DFT results

1. Ag2NiSn (space group No. 31), under biaxial strain of -0.8% in the (010) plane: PBEsol unit-cell parameter a 4.520 Å, lattice parameter b 4.885 Å, unit cell dimension c 5.815 Å, crystallographic density Dx 10.17 g/cm3, mean nearest-neighbour distance 2.744 Å, smallest first-neighbour distance of silver 2.745 Å
2. AgCuAl2 (space group No. 156): PBE average volume per atom 16 Å3/atom
3. Ga2AlInO6 (space group No. 146): r2SCAN (remark: doubtful: it includes the strain energy of another functional's geometry) heat of formation -2.3 eV atom⁻¹
4. Sr3GeSe (space group No. 156): PBEsol (remark: doubtful) orientationally averaged effective hole mass (harmonic average) 0.422 m_0
5. D0a Cu3Al, under biaxial strain of -1% in the (001) plane: PBEsol average volume per atom 12 Å3/atom
6. WVS2Se2 (space group No. 187), uniaxially strained by +1% along [1-100]: PBE+D3(BJ) DOS near EF (about ±0.2 eV) 0.422 states/eV per atom, spin polarization around the Fermi energy -45.40 %, largest on-site spin moment 0.671 μ_B, E_strained − E_unstrained 1.021 meV per atom, stress along the uniaxial loading direction (positive for tension) 1.818 GPa
7. Cu2Sb3Sn (space group No. 38), at 1.5 gigapascals: r2SCAN DOS near EF (about ±0.2 eV) 0.375 states/eV per atom
8. ZnGaAlO4 (space group No. 160), shear strain of +2.25% between the [11-20] and [1-100] directions: LDA (remark: doubtful) orientationally averaged effective hole mass (harmonic average) 1.247 m_0
9. Sr3HfTiO7 (space group No. 107), under biaxial strain of +1% in the (110) plane: r2SCAN average volume per atom 14 Å3/atom
10. Pb3SnTi2O9 (space group No. 8): HSE06 calculated band-gap energy 3.6 eV
11. Li2VNbO6 (space group R-3), on the lattice of Li2TaNbO6: PBE elastic stiffness coefficient c33 228.3 GPa, elastic stiffness coefficient c44 92.55 GPa, VRH Poisson's ratio 0.166, longitudinal wave speed cL in a polycrystal 7.343 km/s, vt (polycrystal) 4.646 km/s, θD^el 687.3 K
12. CdZnO2 (space group No. 156), uniaxially strained by -1% along [0001]: PBEsol E_strained − E_unstrained 0.481 meV per atom, stress along the uniaxial loading direction (positive for tension) -1.074 GPa
13. LiPtNiF6 (space group No. 102): PBE+U net magnetic moment μ 0.1 μB/atom
14. Sr2HfZrO6 (space group No. 87): PBE average volume per atom 14 Å3/atom
15. WMo3S5Se3 (space group No. 8): MACE-MPA-0+D3(BJ) (machine-learned potential) average volume per atom 19 Å3/atom
16. CdZnSe2 (space group No. 160): PBEsol (remark: without LO-TO splitting) ω_max(Γ) 211 cm^-1